First-principles data

r2SCAN+rVV10 run on CoGa₃ (111)/CaI₂ (0001) junction (remark: this method failed a lab check: work of separation) finished: work per unit area to separate the interface into two free surfaces = 0.225 J m-2
r2SCAN+rVV10 run on LiCl (100)/Rb₂PtS₂ (011) junction, fit 2 finished: work per unit area to separate the interface into two free surfaces = 0.365 J m-2, shortest interatomic distance across the interface = 2.56 Å, interface dipole potential = 1.48 eV
r2SCAN+rVV10 run on hexagonal GaN (112̄0)/CdCN₂ (011̄2) junction finished: work per unit area to separate the interface into two free surfaces = 0.799 J m-2, shortest interatomic distance across the interface = 2.01 Å, interface dipole potential = 0.650 eV
r2SCAN+rVV10 run on P42/mnm SnO2(100) on Pm-3m LaAlO3(110) finished: work per unit area to separate the interface into two free surfaces = 2.12 J m-2, shortest interatomic distance across the interface = 1.83 Å, interface dipole potential = 1.64 eV
r2SCAN+rVV10 run on CaF₂ (110)/GaAs (100) junction, fit 4 finished: work per unit area to separate the interface into two free surfaces = 0.571 J m-2, shortest interatomic distance across the interface = 1.94 Å, interface dipole potential = -1.91 eV
r2SCAN+rVV10 run on hexagonal GaN (0001)A/ZrS₂ (0001) junction finished: work per unit area to separate the interface into two free surfaces = 1.36 J m-2, shortest interatomic distance across the interface = 1.68 Å, interface dipole potential = -0.750 eV
r2SCAN+rVV10 run on CaF₂ (111)/ZrCl₂ (0001) junction finished: work per unit area to separate the interface into two free surfaces = 0.214 J m-2, shortest interatomic distance across the interface = 3.09 Å, interface dipole potential = 0.240 eV
r2SCAN+rVV10 run on NaCl (100)/TlCl (100) junction finished: work per unit area to separate the interface into two free surfaces = 0.155 J m-2, shortest interatomic distance across the interface = 3.36 Å, interface dipole potential = -0.162 eV
r2SCAN+rVV10 run on WC (101̄0)/InGaN₂ (100) [wurtzite (11-20)] junction (remark: this method failed a lab check: work of separation) finished: work per unit area to separate the interface into two free surfaces = 2.55 J m-2
r2SCAN+rVV10 run on CaTe (100)/BeSe (100) junction finished: work per unit area to separate the interface into two free surfaces = 0.539 J m-2, shortest interatomic distance across the interface = 2.43 Å, interface dipole potential = -1.26 eV
r2SCAN+rVV10 run on Ca (111)/Sb₂Te (0001) junction, fit 2 finished: work per unit area to separate the interface into two free surfaces = 1.19 J m-2, shortest interatomic distance across the interface = 3.03 Å, work function of Ca minus that of Sb₂Te = -1.11 eV
r2SCAN+rVV10 run on SiO₂ (001) (P4₁2₁2)/Zr₃GeO₈ (001) junction finished: work per unit area to separate the interface into two free surfaces = 2.83 J m-2, shortest interatomic distance across the interface = 1.65 Å, interface dipole potential = 1.06 eV
r2SCAN+rVV10 run on GaAs (110)/GaP (110) junction finished: work per unit area to separate the interface into two free surfaces = 1.91 J m-2, shortest interatomic distance across the interface = 2.34 Å, interface dipole potential = -0.0592 eV
r2SCAN+rVV10 run on Au (111)/CaSnF₆ (011̄2) junction (remark: this method failed a lab check: work of separation) finished: work per unit area to separate the interface into two free surfaces = 0.330 J m-2
r2SCAN+rVV10 run on Al (100)/NdB₃O₆ (101̄) junction (remark: this method failed a lab check: work of separation) finished: work per unit area to separate the interface into two free surfaces = 0.368 J m-2
r2SCAN+rVV10 run on InN (101̄0)/NdN (100) junction finished: work per unit area to separate the interface into two free surfaces = 1.52 J m-2, shortest interatomic distance across the interface = 2.29 Å, interface dipole potential = 1.40 eV